First-principles data

Q: What does r2SCAN+U give for orthorhombic thallium manganese chloride TlMnCl$_3$ (No. 62)?
A: The occupied Cl 3p band centre relative to the VBM is -1.85 eV.

Task: estimate the r²SCAN result for La2OS2 (P21/c).
Answer: La 5d orbital occupancy per atom 1.5, occupied La 5d band centre relative to the VBM -2.59 eV, La 4f orbital occupancy per atom 0.2, occupied La 4f band centre relative to the VBM -1.51 eV, O 2p orbital occupancy per atom 4.7 and occupied O 2p band centre relative to the VBM -2.52 eV

Q: What does r²SCAN give for orthorhombic La$_3$Au$_4$In$_4$ intermetallic (No. 71)?
A: The average La Bader charge is 1.54 e, the average Au Bader charge is -1.37 e and the average In Bader charge is 0.21 e.

Task: estimate the r²SCAN result for orthorhombic Y$_4$Pt$_3$Ga intermetallic (No. 25).
Answer: Y 4d orbital occupancy per atom 2.0, centroid of the occupied Y 4d PDOS (E$_F$ = 0) -2.52 eV, Pt 5d orbital occupancy per atom 9.0, centroid of the occupied Pt 5d PDOS (E$_F$ = 0) -3.48 eV, Ga 4s orbital occupancy per atom 1.2 and centroid of the occupied Ga 4s PDOS (E$_F$ = 0) -6.46 eV